Compound  Case  Method  Remark  Result
aqueous cleavage of the Si-C bond of Si(OH)3-C≡CH (a cluster model of a low-k film, as made or after a plasma) by water  pure water, 3 explicit water molecules added, associative alternative to the lowest pathway identified  ωB97M-V/SMD//B3LYP-D4  this method missed its lab check  Gibbs energy barrier at 25 °C (largest rise from the reactants or any minimum reached first) 103.5 kJ/mol
hydrolytic Si–N scission mediated by aqueous H₂SO₄ in a Si(NHSiH₃)₂F-NHSiH₃ cluster representing silicon nitride  with 3 extra water molecules treated explicitly, 1 mol L⁻¹ preassembled etchant, via an associative pathway  r2SCAN-D4/SMD//B3LYP-D4  this method missed its lab check; ωB97M-V's Si-N barriers are far below those from measured etch rates  Gibbs energy barrier at 25 °C (largest rise from the reactants or any minimum reached first, even off the path) 60.4 kJ/mol; log10 of the Eyring rate per bond in s⁻¹ (25 °C, 1 mol/L of preassociated etchant) 2.2
Si–Si bond scission by NH₂O⁻ in water for the silicon model cluster SiH₂(SiH₃)–SiH₃  associative alternative to the lowest reaction path identified, at 1 M etchant with 3 more explicit waters  r2SCAN-D4/SMD//B3LYP-D4  this method missed its lab check  Gibbs energy barrier at 25 °C (largest rise from the reactants or any minimum reached first) 69.4 kJ/mol
water attack on a Si(CH₂SiH₃)F₂-CH₂SiH₃ cluster representing SiC or SiCO with Si–C bond rupture in aqueous medium  pure water, 3 explicit water molecules added, associative alternative to the lowest pathway identified  LC-ωPBE-D3(BJ)/SMD//B3LYP-D4  this method missed its lab check  Gibbs energy barrier at 25 °C (largest rise from the reactants or any minimum reached first) 172.7 kJ/mol
Ge-Si hydrolysis step in acidic wet etching of SiGe (modeled by the Ge(SiH₃)(OH)₂-SiH₃ cluster) with aqueous H₃O⁺  3 further explicit waters, etchant at 1 mol/L, an alternative to the lowest path found, dissociative path  r2SCAN-D4/SMD//B3LYP-D4  this method missed its lab check; rough, as a constrained structure stands in for a saddle; probably too high, as the hydronium must stay beside the bond; ωB97M-V's barriers for Ge and SiGe are far above those from measured etch rates  Gibbs energy barrier at 25 °C (largest rise from the reactants or any minimum reached first) 182.1 kJ/mol
OH⁻ attack on a Si(OH)₃-N(CH₃)₂ cluster representing SiCN with Si–N bond rupture in aqueous medium  3 extra explicit H2O, [etchant] = 1 M, associative pathway  ωB97M-V/C-PCM//B3LYP-D4  this method missed its lab check; ωB97M-V's Si-N barriers are far below those from measured etch rates  Gibbs energy barrier at 25 °C (largest rise from the reactants or any minimum reached first) 42.2 kJ/mol; log10 of the Eyring rate per bond in s⁻¹ (25 °C, 1 mol/L of etchant) 5.4
the aqueous cleavage of the Si-N bond of Si(OSiH3)2(NH2)-NHSiH3 (a cluster model of silicon oxynitride) by water  3 further explicit waters, in pure water, an alternative to the lowest path found, associative path  r2SCAN-D4/SMD//B3LYP-D4  this method missed its lab check; ωB97M-V's Si-N barriers are far below those from measured etch rates  Gibbs energy barrier at 25 °C (largest rise from the reactants or any minimum reached first) 68.9 kJ/mol
aqueous cleavage of the Si-Si bond of SiH2(OH)-SiH2PH2 (a cluster model of phosphorus-doped silicon) by OH⁻  3 extra explicit H2O, [etchant] = 1 M, associative pathway  DLPNO-CCSD(T)/CBS//B3LYP-D4 plus ωB97M-V/SMD solvation  this method missed its lab check  Gibbs energy barrier at 25 °C (largest rise from the reactants or any minimum reached first) 60.6 kJ/mol; log10 of the Eyring rate per bond in s⁻¹ (25 °C, 1 mol/L of etchant) 2.2